Calculated properties

According to optB88-vdW//rev-vdW-DF2, the reaction H2* → 2 H* on Al-terminated θ-CuAl2(001) precovered with 8.2 CH3 per nm² (simulation cell of 1.46 nm² in the surface plane) (remark: the same calculation in rev-vdW-DF2 missed its lab check on clean surfaces' barriers; the surface itself rearranges) has a forward activation barrier from the adsorbed reactant of 1.00 eV, an activation energy of the reverse reaction from the separately adsorbed products of 1.37 eV, an apparent activation energy relative to the gas-phase reactant of 0.92 eV and a ΔE$_{TS}$ relative to the clean surface (gas-phase reference for both) of 0.31 eV.

According to r2SCAN+rVV10, Cl substituting for Al at the coincidence interface of Al3Sc(111) with two sheets of graphene (most stable site, one solute atom per 0.87 nm², matched at 3:16 surface cells, rotated by 30°, graphene strained by 1.8% and 1.8%) (remark: an idealized interface, with no sites tried inside the graphene) has a minimum Cl-Al distance from the solute of 2.33 Å, a minimum Cl-Sc distance from the solute of 2.44 Å, a minimum Cl-C distance from the solute of 3.00 Å, a Bader charge of the Cl solute of -0.88 e and an atomic volume of the Cl solute (Voronoi) of 24.2 Å^3.